Computed values

Within r²SCAN, Sr$_{3}$PoO$_{6}$ (P2$_{1}$/c, monoclinic) (element: O, face: (0 1 1)) is found to have an O vacancy formation energy E$_{vac}$ at the surface of 1.85 eV.